With DFT-r2SCAN, we obtain for LiMg2In (P4/mmm) a hyperbolic bandwidth of 0.00 eV, a metric chroma (C*) of 1, a L* colour parameter of 90, an a* of 0.00, a yellowness (b*) of 1 and a lowest principal plasma energy of 6.73 eV.
Calculations on SrZnSbAs (#129) with DFT-r2SCAN yield a hyperbolic bandwidth of 1.28 eV, a metric chroma (C*) of 13, a L* colour parameter of 59, an a* of 6, a yellowness (b*) of -12 and a lowest principal plasma energy of 0.81 eV.
Calculations on 1T-TaSe<sub>2</sub> with DFT-r2SCAN yield a hyperbolic bandwidth of 0.50 eV, a metric chroma (C*) of 27, a L* colour parameter of 66, an a* of 9, a yellowness (b*) of 26 and a lowest principal plasma energy of 1.82 eV.
With DFT-r2SCAN, we obtain for Lu<sub>2</sub>Ni<sub>12</sub>P<sub>7</sub> (#174) a hyperbolic bandwidth of 0.00 eV, a metric chroma (C*) of 6, a L* colour parameter of 73, an a* of 1, a yellowness (b*) of 6 and a lowest principal plasma energy of 1.20 eV.
With DFT-r2SCAN, we obtain for PtAlGe (#216) a hyperbolic bandwidth of 0.00 eV, a metric chroma (C*) of 8, a L* colour parameter of 70, an a* of 6, a yellowness (b*) of 5 and a lowest principal plasma energy of 6.89 eV.
With DFT-r2SCAN, we obtain for Sr2MgZn3 (P-6m2) a hyperbolic bandwidth of 0.00 eV, a metric chroma (C*) of 11, a L* colour parameter of 86, an a* of -5, a yellowness (b*) of 10 and a lowest principal plasma energy of 4.84 eV.
With r2SCAN+rVV10, we obtain for Hf<sub>2</sub>SnN<sub>3</sub> (#166) a hyperbolic bandwidth of 1.17 eV, a metric chroma (C*) of 4, a L* colour parameter of 59, an a* of -3, a yellowness (b*) of 2 and a lowest principal plasma energy of 0.92 eV.
Calculations on KTl<sub>2</sub>Bi (#225) with DFT-r2SCAN yield a hyperbolic bandwidth of 0.00 eV, a metric chroma (C*) of 4, a L* colour parameter of 81, an a* of -3, a yellowness (b*) of -1 and a lowest principal plasma energy of 2.17 eV.
With DFT-r2SCAN, we obtain for ThRu<sub>2</sub>SiC (#63) a hyperbolic bandwidth of 0.00 eV, a metric chroma (C*) of 1, a L* colour parameter of 76, an a* of 0.00, a yellowness (b*) of -1 and a lowest principal plasma energy of 2.53 eV.
Calculations on NaPbBi (#65) with r2SCAN+rVV10 yield a hyperbolic bandwidth of 0.00 eV, a metric chroma (C*) of 2, a L* colour parameter of 86, an a* of -2, a yellowness (b*) of 0.00 and a lowest principal plasma energy of 3.31 eV.
With DFT-r2SCAN, we obtain for YCo<sub>2</sub>Si<sub>2</sub> (#139) a hyperbolic bandwidth of 0.00 eV, a metric chroma (C*) of 7, a L* colour parameter of 71, an a* of 7, a yellowness (b*) of 0.00 and a lowest principal plasma energy of 3.45 eV.
Calculations on LiHfCu4 (F-43m) with DFT-r2SCAN yield a hyperbolic bandwidth of 0.00 eV, a metric chroma (C*) of 10, a L* colour parameter of 81, an a* of 2, a yellowness (b*) of 10 and a lowest principal plasma energy of 4.37 eV.
With r2SCAN+rVV10, we obtain for HgPd2Se3 (P-3m1) a hyperbolic bandwidth of 0.00 eV, a metric chroma (C*) of 3, a L* colour parameter of 80, an a* of 2, a yellowness (b*) of -3 and a lowest principal plasma energy of 1.44 eV.
Calculations on Pd<sub>2</sub>AlGe (#225) with DFT-r2SCAN yield a hyperbolic bandwidth of 0.00 eV, a metric chroma (C*) of 7, a L* colour parameter of 83, an a* of -1, a yellowness (b*) of 7 and a lowest principal plasma energy of 6.33 eV.
With r2SCAN+rVV10, we obtain for Heusler LuNi<sub>2</sub>Sn (#225) a hyperbolic bandwidth of 0.00 eV, a metric chroma (C*) of 14, a L* colour parameter of 76, an a* of 5, a yellowness (b*) of 12 and a lowest principal plasma energy of 4.07 eV.
Calculations on RbRh<sub>2</sub>As<sub>2</sub> (#139) with r2SCAN+rVV10 yield a hyperbolic bandwidth of 0.07 eV, a metric chroma (C*) of 5, a L* colour parameter of 69, an a* of -4, a yellowness (b*) of -3 and a lowest principal plasma energy of 1.50 eV.
Calculations on Cs<sub>2</sub>MoAs<sub>2</sub> (#148) with DFT-r2SCAN yield a hyperbolic bandwidth of 0.14 eV, a metric chroma (C*) of 13, a L* colour parameter of 65, an a* of -4, a yellowness (b*) of -12 and a lowest principal plasma energy of 0.67 eV.
Calculations on ZrPtAl (#62) with DFT-r2SCAN yield a hyperbolic bandwidth of 0.00 eV, a metric chroma (C*) of 5, a L* colour parameter of 75, an a* of 1, a yellowness (b*) of 5 and a lowest principal plasma energy of 2.75 eV.
Calculations on Sc<sub>2</sub>PbC (#194) with r2SCAN+rVV10 yield a hyperbolic bandwidth of 0.46 eV, a metric chroma (C*) of 12, a L* colour parameter of 78, an a* of -4, a yellowness (b*) of 12 and a lowest principal plasma energy of 1.58 eV.
Calculations on IrBe2Al (Fm-3m) with DFT-r2SCAN yield a hyperbolic bandwidth of 0.00 eV, a metric chroma (C*) of 26, a L* colour parameter of 75, an a* of 25, a yellowness (b*) of 10 and a lowest principal plasma energy of 7.74 eV.
Calculations on Chevrel-phase YMo<sub>6</sub>S<sub>8</sub> with DFT-r2SCAN yield a hyperbolic bandwidth of 0.00 eV, a metric chroma (C*) of 5, a L* colour parameter of 73, an a* of -1, a yellowness (b*) of 5 and a lowest principal plasma energy of 1.00 eV.
Calculations on Li2SbTe9 (P-3m1) with r2SCAN+rVV10 yield a hyperbolic bandwidth of 0.00 eV, a metric chroma (C*) of 1, a L* colour parameter of 83, an a* of 1, a yellowness (b*) of 0.00 and a lowest principal plasma energy of 5.38 eV.
Calculations on LiNiAs (Pnma) with DFT-r2SCAN yield a hyperbolic bandwidth of 0.00 eV, a metric chroma (C*) of 8, a L* colour parameter of 78, an a* of 1, a yellowness (b*) of 8 and a lowest principal plasma energy of 2.73 eV.
With DFT-r2SCAN, we obtain for Ca<sub>2</sub>Pt<sub>2</sub>In (#15) a hyperbolic bandwidth of 0.00 eV, a metric chroma (C*) of 4, a L* colour parameter of 78, an a* of 0.00, a yellowness (b*) of 4 and a lowest principal plasma energy of 2.45 eV.
Calculations on Ta<sub>3</sub>Si<sub>2</sub>N<sub>6</sub> (#164) with r2SCAN+rVV10 yield a hyperbolic bandwidth of 0.00 eV, a metric chroma (C*) of 40, a L* colour parameter of 69, an a* of 20, a yellowness (b*) of 35 and a solar absorption efficiency of a flat surface of 52 %.
With r2SCAN+rVV10, we obtain for BiThTe (#71) a hyperbolic bandwidth of 0.00 eV, a metric chroma (C*) of 5, a L* colour parameter of 70, an a* of -4, a yellowness (b*) of -1 and a solar absorption efficiency of a flat surface of 55 %.
Calculations on LiCuAl2 (P-3m1) with DFT-r2SCAN yield a hyperbolic bandwidth of 0.00 eV, a metric chroma (C*) of 9, a L* colour parameter of 74, an a* of -1, a yellowness (b*) of -9 and a lowest principal plasma energy of 6.28 eV.
Calculations on Sr<sub>3</sub>GeN (#221) with DFT-r2SCAN yield a hyperbolic bandwidth of 0.00 eV, a metric chroma (C*) of 13, a L* colour parameter of 51, an a* of -3, a yellowness (b*) of -13 and a lowest principal plasma energy of 2.33 eV.
Calculations on YMo6Se8 (R-3) with DFT-r2SCAN yield a hyperbolic bandwidth of 0.00 eV, a metric chroma (C*) of 1, a L* colour parameter of 72, an a* of 0.00, a yellowness (b*) of 1 and a lowest principal plasma energy of 0.82 eV.
With DFT-r2SCAN, we obtain for Pd<sub>4</sub>ZnAl<sub>3</sub> (#146) a hyperbolic bandwidth of 0.00 eV, a metric chroma (C*) of 12, a L* colour parameter of 78, an a* of 2, a yellowness (b*) of 12 and a lowest principal plasma energy of 5.56 eV.
With DFT-r2SCAN, we obtain for LiYAu2 (Fm-3m) a hyperbolic bandwidth of 0.00 eV, a metric chroma (C*) of 16, a L* colour parameter of 80, an a* of -7, a yellowness (b*) of 14 and a lowest principal plasma energy of 6.47 eV.
Calculations on Zr3Se4 (Cmmm) with DFT-r2SCAN yield a hyperbolic bandwidth of 0.00 eV, a metric chroma (C*) of 28, a L* colour parameter of 66, an a* of 18, a yellowness (b*) of 22 and a lowest principal plasma energy of 4.15 eV.